Compound  Space group  System  Functional  Result
Co3 Cu1 Ta1 Ti1  R3m, rhombohedral  +1.6% [0001] uniaxial strain  EAM (force field)  E_strained − E_unstrained 2.025 meV atom⁻¹; uniaxial stress (tension positive) 3.084 GPa
In1 N1  -  +3% shear deformation between [11-20] and [1-100]  r2SCAN+D3(BJ)  E_strained − E_unstrained 2.435 meV atom⁻¹; shearing stress (τ) 1.677 GPa
F6 Mg1 Sr1 Zn1  P312, trigonal  under biaxial strain of +1% in the (0001) plane, other dimensions fixed  DFT-r2SCAN  E_strained − E_unstrained 1.042 meV atom⁻¹; direction-averaged in-plane stress σ_ip (positive for tension) 1.782 GPa
B20 CoGe  P2_13, cubic  (001) plane strained biaxially by -1.2%  vdW-DF2  E_strained − E_unstrained 1.092 meV atom⁻¹; direction-averaged in-plane stress σ_ip (positive for tension) -1.067 GPa
Y6Si2PTe3  C2/m  +2% biaxial strain in the (001) plane  PET-OMat-S (machine-learned potential)  E_strained − E_unstrained 7.324 meV atom⁻¹; direction-averaged in-plane stress σ_ip (positive for tension) 2.133 GPa
B1 Ga3 In1 P5  R3m, rhombohedral  (11-20) plane strained biaxially by -1.5%  DFT-r2SCAN  E_strained − E_unstrained 5.562 meV atom⁻¹; direction-averaged in-plane stress σ_ip (positive for tension) -3.027 GPa
Pt1 S10 Ti4  C2/m, monoclinic  under biaxial strain of +3% in the (001) plane, other dimensions fixed  rev-vdW-DF2  E_strained − E_unstrained 14.75 meV atom⁻¹; direction-averaged in-plane stress σ_ip (positive for tension) 4.187 GPa
O2 Si1  Ia-3d, cubic  (111) plane strained biaxially by -1.5%  non-SCC DFTB (tight binding)  E_strained − E_unstrained 2.949 meV atom⁻¹; direction-averaged in-plane stress σ_ip (positive for tension) -1.824 GPa
Mg2CdZnO4  Pm  +1.6% uniaxial strain along [100], other dimensions held  DFT-PBEsol  E_strained − E_unstrained 1.501 meV atom⁻¹; uniaxial stress (tension positive) 2.624 GPa
K2SiAsP  Ima2  -0.8% uniaxial strain along [001]  MACE-MPA-0 (machine-learned potential)  E_strained − E_unstrained 0.183 meV atom⁻¹; uniaxial stress (tension positive) -0.256 GPa
Cd4 S5 Zn1  R3m, rhombohedral  (0001) plane strained biaxially by +0.8%  Stillinger-Weber (force field)  E_strained − E_unstrained 1.370 meV atom⁻¹; direction-averaged in-plane stress σ_ip (positive for tension) 1.144 GPa
MgCd3S2Se2  R3m  +2% biaxial strain in the (0001) plane  DFT-PBEsol  E_strained − E_unstrained 5.758 meV atom⁻¹; direction-averaged in-plane stress σ_ip (positive for tension) 2.377 GPa
S1 Se3 Sn1 Zr1  -  ultrathin sheet, in-plane uniaxial ε = -1%, ⊥ shortest lattice translation  MACE-MPA-0 (machine-learned potential)  E_strained − E_unstrained 0.615 meV atom⁻¹; uniaxial stress (tension positive) -0.466 N/m
Al1 Pt2  Pmma, orthorhombic  (001) plane strained biaxially by +3%  PET-OMAD-S (machine-learned potential)  E_strained − E_unstrained 27.61 meV atom⁻¹; direction-averaged in-plane stress σ_ip (positive for tension) 9.739 GPa
Ag2 Al1  Cmmm, orthorhombic  -0.5% [010] uniaxial strain  SevenNet-l3i5 (machine-learned potential)  E_strained − E_unstrained 0.052 meV atom⁻¹; uniaxial stress (tension positive) -0.198 GPa
Ba2 H3 N3 Sr4  C2/m, monoclinic  (010) plane strained biaxially by +0.5%  DFT-PBEsol  E_strained − E_unstrained 0.245 meV atom⁻¹; direction-averaged in-plane stress σ_ip (positive for tension) 0.393 GPa